Compound & System & Theory & Remark & log10 of the number of barrier crossings per second per free site from the gas at 1 Torr and 700 °C & log10 of the number of barrier crossings per second per free site from the gas at 1 Torr and 900 °C & log10 of the number of barrier crossings per second per free site from the gas at 1 Torr and 1100 °C \\
\hline
clean GaN(11-20) & reaction C3H8(g) → CH(CH3)2* + H* (dissociative adsorption; CH(CH3)2 goes to the Ga atom and H to the N atom) at two bonded surface atoms (bare Ga and bare N), 1.14 nm² cell & transition-state theory on RPBE//r2SCAN+rVV10 & r2SCAN+rVV10 missed its lab check on barriers; a lower path may exist & -7.8 & -6.0 & -4.7 \\